Simulation summary

Crystal	Symmetry	Case	Functional	Result
NH4FePO4·H2O	Pc	-	r2SCAN+U+rVV10	volume 8.4 Å³ per atom
6R-lead iodide	R-3m	p-type transport	r2SCAN with spin–orbit coupling	Seebeck coefficient at 900 K (doping 1e+18 per cm³) 753 μV/K; Seebeck coefficient at 900 K (doping 1e+19 per cm³) 555 μV/K; Seebeck coefficient at 900 K (doping 1e+20 per cm³) 364 μV/K; Seebeck coefficient at 900 K (doping 1e+21 per cm³) 195 μV/K